* dimer-reconstructed Si(100)-(2×1) surface with each dimer atom capped by one H, etch step (*Si)2SiF2 + HF(g) → (*Si)SiF3 + *SiH (HF breaking the Si-Si back bond; once the site has reacted with 1 HF), A = 1.18 nm² per surface cell: transition-state theory on HSE06-D3(BJ)//r²SCAN+rVV10 (remark: r2SCAN+rVV10 missed its lab check on barriers) log10 of the rate of crossing the barrier in s⁻¹ (from the gas at 1 Torr, per free site, 25 °C) -19.4, log10 of the rate of crossing the barrier in s⁻¹ (from the gas at 1 Torr, per free site, 250 °C) -9.8, log10 of the rate of crossing the barrier in s⁻¹ (from the gas at 1 Torr, per free site, 600 °C) -4.6, log10 of the rate constant of crossing the barrier in s⁻¹ (from the adsorbed state, 25 °C) -13.5, log10 of the rate constant of crossing the barrier in s⁻¹ (from the adsorbed state, 250 °C) -2.6
* α-cristobalite SiO2(101) with 4.9 single silanols per nm², etch step (*NH)SiF3 + H2O(g) → *NH2 + SiF3(OH)(g) (H2O breaking the last Si-N back bond), 1.63 nm² cell: transition-state theory on HSE06-D3(BJ)//r²SCAN+rVV10 with a CCSD(T) cluster correction (remark: r2SCAN+rVV10 missed its lab check on barriers) log10 of the rate of crossing the barrier in s⁻¹ (from the gas at 1 Torr, per free site, 250 °C) -6.1, log10 of the rate of crossing the barrier in s⁻¹ (from the gas at 1 Torr, per free site, 600 °C) -3.0, log10 of the rate constant of crossing the barrier in s⁻¹ (from the adsorbed state, 25 °C) -13.3, log10 of the rate constant of crossing the barrier in s⁻¹ (from the adsorbed state, 250 °C) -2.6, log10 of the rate constant of crossing the barrier in s⁻¹ (from the adsorbed state, 600 °C) 3.0
* Si₀.₅Ge₀.₅(001) 2×1 surface with spectator H adatoms away from the reaction site, its in-plane lattice fixed to that of Si (−2.0% strain), reaction Si2H6(g) → SiH3* + SiH3* (dissociative adsorption) at the two atoms of one dimer (bare Si and bare Si), lateral cell area of 2.36 nm²: transition-state theory on r²SCAN+rVV10 (remark: this method missed its lab check on barriers; a lower path may exist; one random arrangement of the alloy) log10 of the rate of crossing the barrier in s⁻¹ (from the gas at 1 Torr, per free site, 400 °C) 0.1, log10 of the rate of crossing the barrier in s⁻¹ (from the gas at 1 Torr, per free site, 600 °C) 0.4, log10 of the rate of crossing the barrier in s⁻¹ (from the gas at 1 Torr, per free site, 800 °C) 0.7, log10 of the rate of crossing the barrier in s⁻¹ (from the gas at 1 Torr, per free site, 1000 °C) 0.9, log10 of the rate constant of crossing the barrier in s⁻¹ (from the adsorbed state, 400 °C) 7.9, log10 of the rate constant of crossing the barrier in s⁻¹ (from the adsorbed state, 600 °C) 8.9